DFT results

Compound & Space group & System & Method & Remark & Result \\
\hline
amorphous In-Ga-Zn oxide (In:Ga:Zn = 2:3:1) & - & O atom (bonded to 2 In and 2 Ga at 2.01 to 2.39 Å), defect-free, quenched sample 8 & LAK on r²SCAN geometries & such values missed their lab check; a learned potential made the glass; the sign means little, as η is near 1 & quadrupole coupling C_Q of ¹⁷O 2.05 MHz \\
interstitial H in amorphous In-Ga-Sn oxide (In:Ga:Sn = 1:1:1) & - & charge +1, as a hydroxyl whose O is bonded to Ga at 2.12 Å, In at 2.28 Å, In at 2.28 Å, with the next O 2.47 Å from H & DFT (r2SCAN) & a learned potential made the glass; this method's wavenumbers just missed their lab check & harmonic O-H stretch wavenumber 3658 cm-1; O-H bond length 0.972 Å; Bader charge of H 0.57 e \\
amorphous SrTiO3 & - & reaction Ti-O + H2 → Ti-H + H-O of one molecule with one Ti-O bond, at one 1.98 Å bond picked for a low transition state, with the attacked Ti bonded to 5 O, and the leaving O to 3 Ti and 1 Sr at angles of 96°, 107° and 156° to the bond, with the molecule beside it, before it reacts & r²SCAN+rVV10 & a learned potential made the glass; other bonds change too & distance from the attacked Ti to the leaving O 1.98 Å; distance from the attacked Ti to the molecule's attacking H 2.65 Å; distance from the molecule's attacking H to the transferred H 0.77 Å; distance from the leaving O to the transferred H 2.17 Å \\
rhodium aluminide (RhAl) & Pm$\bar{3}$m & Re$_{\mathrm{Rh}}$ defect, rich limits from the elemental reference phases or the onset of spontaneous vacancy formation, neglecting secondary compound phases & PBEsol on r²SCAN geometries & not checked against measurements & solution energy (Rh-rich, Re from bulk Re) 1.81 eV; solution energy (Al-rich, Re from bulk Re) -0.13 eV \\